oxygen vacancy near the interface of germanium (001) with GeO<sub>2</sub>, site in the amorphous GeO<sub>2</sub> film, 0.4 Å off interface 1, CN = 2 (Ge) / HSE (remark: one site in one model; one charge is only metastable; not converged with the cell's size; this method missed its lab check) / transition level above valence band of Ge (+2/+1): -0.17 eV / transition level below conduction band of Ge (+2/+1): 0.83 eV / transition level above valence band of amorphous GeO2 (+2/+1): 3.37 eV / transition level below conduction band of amorphous GeO2 (+2/+1): 1.81 eV / transition level above valence band of Ge (+2/0): -0.30 eV / transition level below conduction band of Ge (+2/0): 0.96 eV
a Ge vacancy near the interface of SiO2 on Ge(001), 3.4 Å into the Ge from interface 1, at a site bonded to 4 Ge / r²SCAN (remark: one site in one model; one charge is only metastable; not converged with the cell's size; the same calculation in HSE06 missed its lab check) / transition level above valence band of Ge (-2/-3): 0.63 eV / transition level above valence band of Ge (-3/-4): 0.87 eV
H_i in the interfacial region of HfO<sub>2</sub> on Ge(001), 0.2 Å into the Ge from interface 1, the upper (001) face of Ge against HfO2, bonded to 1 O at charge +1, bonded to 1 O at charge -1 / HISS (remark: one site in one model; one charge is only metastable; includes a wider rearrangement of the stack; the H stays a proton, with its electrons on the stack's own atoms; the same calculation in HSE06 missed its lab check) / transition level above valence band of Ge (+1/-1): 1.44 eV
H_i in the interfacial region of Al<sub>2</sub>O<sub>3</sub> on Ge(001), 5.8 Å into the amorphous Al2O3 from interface 2, the lower (001) face of Ge against Al2O3, bonded to 1 O at charge +1, bonded to 2 Al at charge -1 / HSE (remark: one site in one model; one charge is only metastable; includes a wider rearrangement of the stack; its depth differs with its charge; this method missed its lab check) / transition level above valence band of Ge (+1/-1): 1.74 eV / transition level below conduction band of Ge (+1/-1): -1.07 eV / transition level above valence band of amorphous Al2O3 (+1/-1): 4.01 eV / transition level below conduction band of amorphous Al2O3 (+1/-1): 1.43 eV